First-principles data

Task: estimate the PBEsol result for the (001) face of iron titanium sulfide (FeTi2S4) [#12] (5.1 Å thick film) (remark: doubtful).
Answer: surface energy 1.64 J/m²

Task: estimate the r2SCAN result for the (0001) surface of hexagonal LaCl3 [P63/m] (8.7 Å film).
Answer: surface energy 0.38 J/m²

As measured, Zr (α (hcp), P63/mmc) has a mean surface energy of 1.9 J/m².
Q: What does r2SCAN give for the (0001) surface of omega-Zr [P6/mmm] (14.5 Å film)?
A: The surface energy is 2.19 J/m².

Q: What does LDA give for the intermetallic NiZnSn2(10-10) surface [#164] (3.7 Å thick film)?
A: The surface energy is 0.97 J/m².